According to mBEEF, a sheet of TeAsCl (P63mc) (1 layer) (remark: doubtful: it includes the strain energy of another functional's geometry) has a ΔEf of -0.3 eV atom⁻¹.
According to BEEF-vdW, Fe-site Hf (Hf_Fe) in R-phase BiFeO3 (1 out of 6) (remark: doubtful: the moment doesn't fit the electron count, so bands are partly filled on this k-mesh) has a theoretical widest band gap in the vicinity of the Fermi level of 1.048 eV and a theoretical E_LUMO − E_HOMO of 0.000 eV.
At the DFT-PBEsol level, K substituting for Ba in BaFeNiP2 (Imm2) (1 in 6) shows a ΔE_sub of 1.4 eV.
At the BEEF-vdW level, Ca6Pt5Au (Immm) shows a N(E) within ~0.4 eV of EF of 0.229 states/eV per atom.
According to HSE06+D3(BJ), an ultrathin sheet of AgGeSeS2 (C2/m) (1-layer-thick film) (remark: doubtful: it includes the strain energy of another functional's geometry) has a ΔEf of -0.1 eV atom⁻¹.
According to DFT-PBEsol, the (101) surface of CuSO4 (P-42c) (film thickness 7.9 Å) has a γ_surf of 0.1 J m-2.
According to DFT-r2SCAN, In3GaAl2Sb6 (Pmm2) has a lattice parameter along the a axis of 4.487 angstrom, a unit cell dimension b of 13.48 angstrom and a cell parameter along the c axis of 6.362 angstrom.
According to DFT-PBEsol, the (10-10) surface of Au5Sn (R32) (film thickness 8.8 Å) has a N(E) within ~0.2 eV of EF of 0.292 states/eV per atom.
At the DFT-HSE06 level, Li substituting for Cu (site 2 of 3) in Co2NiCu3Al6 (P1) (1 in 9) shows a N(E) within ~0.4 eV of EF of 0.194 states/eV per atom, a DOS spin polarization near EF of -10.13 % and a highest spin moment of any atom of 1.432 μB.
According to LAK, Al-site Ge (Ge_Al) (site 6 of 10) in AgAl5 (P3m1) (1 out of 40) (remark: doubtful: it includes the strain energy of another functional's geometry) has a ΔE_sub of 0.8 eV.
At the AM05 level, Ba-site Lu (Lu_Ba) in Ba2LaRuO6 (P-1) (1 out of 6) (remark: not the ground state; doubtful: it includes the strain energy of another functional's geometry) shows a ΔE_sub of -0.3 eV.
According to PET-MAD-S 1.6 (machine-learned potential), MgPb3SnS5 (R3m) has a lowest optical-branch frequency at the BZ center (negative for an imaginary mode) of 33.15 cm^-1.
According to DFT-r2SCAN, CdGePAs (Cc) has a CBM effective mass of 0.06 m₀.
According to DFT-r2SCAN, S-site Br (Br_S) (next to 4 Ba and 2 La) in Ba5La3S8 (R-3m) (1 out of 16) has a ΔE_sub of 1.2 eV.
According to GW (G0W0 from PBEsol), SnZrCl6 (R-3) has a theoretical widest band gap in the vicinity of the Fermi level of 3.620 eV and a theoretical E_LUMO − E_HOMO of 3.620 eV.
According to HSEsol, the (110) surface of rock-salt AmP (film thickness 11.9 Å) has a work function φ of 3.4 eV.
At the HISS level, the (001) surface of Sr3MgIn (Cmcm) (film thickness 5.8 Å) shows a work function φ of 2.7 eV.
At the r²SCAN+rVV10 level, the (110) surface of MnRh2Ga (Fm-3m) (film thickness 10.6 Å) shows a work function φ of 4.7 eV.
At the DFT-r2SCAN level, the (001) surface of LaTaO4 (I4_1/a) (film thickness 8.6 Å) shows a theoretical bandgap of 4.8 eV.
According to DFT-HSE06, CaSnZnCdO4 (Pm) (remark: doubtful: the cell and its end members may not have kept one structure) has a CaSnZn2O4–CaSnCd2O4 mixing energy (Pmm2 endmembers as reference) of -35.81 meV per atom.
According to HISS+SOC, the (11-20) surface of In4PAsSb2 (P3m1) (film thickness 11.0 Å) has a theoretical minimum direct band gap of 1.324 eV.
At the WC level, the (101) surface of InTe (I4/mcm) (film thickness 8.1 Å) (remark: doubtful: it includes the strain energy of another functional's geometry) shows a γ_surf of 0.5 J m-2.
At the DFT (LDA) level, Cs2ZrCl4Br2 (C2/m) shows a theoretical bandgap of 3.1 eV.
According to DFT-r2SCAN, AlGaSeSTe (Cc) (remark: doubtful) has a hole eff. mass (directional harmonic avg.) of 1.633 m₀.
At the r²SCAN+rVV10 level, Rh-site Fe (Fe_Rh) in RhAuSn2 (P-3m1) (1 out of 9) (remark: doubtful) shows a total spin moment ms of the cell of 2.402 μB.
According to N12, ZrNi5Al4 (P4/mmm) has a N(E) within ~0.2 eV of EF of 0.574 states/eV per atom.
According to DFT-PBEsol, a neutral H interstitial (H_i) in BaRhO6I (P312) (supercell of 27 atoms) has a total spin moment ms of the cell of 1 μB and a highest spin moment of any atom of 0.130 μB.
At the DFT-PBEsol level, PtAg3 (I4/mmm) (remark: without LO-TO splitting) shows a highest optical phonon frequency at Γ of 190 cm^-1.
According to DFT-r2SCAN, Co substituting for Fe in YFeIrSi2 (I-4m2) (1 in 5) has a N(E) within ~0.4 eV of EF of 0.426 states/eV per atom.
According to DFT-r2SCAN, Zn4SiGe3O12 (P-1) has a CBM effective mass of 0.27 m₀.
At the DFT-PBEsol level, Ba-site Sc (Sc_Ba) in cubic BaMoO3 (doped with 14.3% scandium) (remark: doubtful: the cell's symmetry or starting geometry may have kept it from a lower structure) shows a N(E) within ~0.4 eV of EF of 0.473 states/eV per atom.
According to MACE-MPA-0 (machine-learned potential), Ca5Ga (P4/mmm) has a ΔEf of -0.2 eV atom⁻¹.